First-principles data

1. bare Si(100) in the p(2×2) buckled-dimer reconstruction, C atom (in C5H7O; bonded to H and 2 C) of reacted acetylacetone (enol) (split into C5H7O (on Si) and OH (on Si)), at a coverage of 0.85/nm²: r²SCAN on r²SCAN+rVV10 geometries (remark: other products may be lower; less sure, as electrons probably drifted into a level that the hole pulls down) final-state Bader charge of C, including the core-hole charge -1.22 e, gain in QTAIM electron population of the adsorbate due to the core hole (exaggerates the charge transfer) 0.59
2. amorphous HfO2 with 6.7 OH per nm², C atom (bonded to 3 H and Al; C-Al 1.95 Å) of intact adsorbed AlMe2Cl, coverage 0.84 per nm²: r²SCAN on r²SCAN+rVV10 geometries (remark: one small patch, and a learned potential made the glass) ground-state Bader charge of C -0.71 e, final-state Bader charge of C, including the core-hole charge -1.35 e, gain in QTAIM electron population of the adsorbate due to the core hole (exaggerates the charge transfer) 0.07
3. clean Ru(0001) surface, C atom (bonded to H and 2 C; one of 3 alike) of intact adsorbed benzene, at a coverage of 0.99/nm²: r²SCAN on r²SCAN+rVV10 geometries ground-state Bader charge of C -0.16 e, final-state Bader charge of C, including the core-hole charge -1.21 e, gain in QTAIM electron population of the adsorbate due to the core hole (exaggerates the charge transfer) 0.85
4. amorphous SiO2 with 4.1 OH per nm², C atom (bonded to 3 H and In; C-In 2.16 Å) of intact adsorbed InMe3, coverage 0.69 per nm²: r²SCAN on r²SCAN+rVV10 geometries (remark: one small patch, and a learned potential made the glass; the surface is metastable, as it has a lower form) ground-state Bader charge of C -0.40 e, final-state Bader charge of C, including the core-hole charge -1.24 e, gain in QTAIM electron population of the adsorbate due to the core hole (exaggerates the charge transfer) 0.07
5. hydroxyl-terminated α-Al2O3(0001) at a bridging OH coverage of 15.3 nm⁻², C atom (in C8H8O2Ru; bonded to H, 2 C and Ru; C-C 1.43 to 1.52 Å, C-Ru 2.25 Å; one of 2 alike) of the adsorbed product of the step Ru(chd)(CO)3 → Ru(chd)(CO)2* + CO (chd = 1,3-cyclohexadiene), at a coverage of 0.73/nm²: r²SCAN on r²SCAN+rVV10 geometries (remark: the product may have lower forms) ground-state Bader charge of C -0.10 e, final-state Bader charge of C, including the core-hole charge -1.16 e, gain in QTAIM electron population of the adsorbate due to the core hole (exaggerates the charge transfer) 0.11, range (max − min) of C 1s shifts over like atoms in the initial-state approximation 0.14 eV